Formula  Space group  Case  Method  Result
orthorhombic ZrNH  Pnma  -  r²SCAN  formation enthalpy -1.33 eV/atom
tetragonal MnBiCa2Se4  P4/mmm  wavelength: 633, thickness: 10  r2SCAN+rVV10, from the optical spectrum  free-carrier plasma frequency ω_p 4.92 eV
cubic AlNiTa  F-43m  temperature: 300  r²SCAN  maximum directional lattice thermal conductivity at 300 K from the Boltzmann transport equation with r2SCAN 40.60 W/mK; directionally averaged lattice thermal conductivity κ_l at 300 K for a monoisotopic composition (Peierls–Boltzmann equation, r2SCAN) 40.83 W/mK; Γ_4ph/Γ_total of heat-carrying phonons at 300 K (r2SCAN, BTE) 2.8 %; thermal-conductivity-weighted median phonon mean free path at 300 K from r2SCAN BTE calculations 632.3 nm; phononic thermal conductivity κ_ph parallel to the crystallographic a axis at 300 K from the BTE at the r2SCAN level 40.60 W/mK; b-axis κ_l at T = 300 K obtained by solving the BTE with the r²SCAN functional 40.60 W/mK
monoclinic SnHfO4  C2/c  -  r²SCAN  magnetic moment per atom 0.00 Bohr magnetons per atom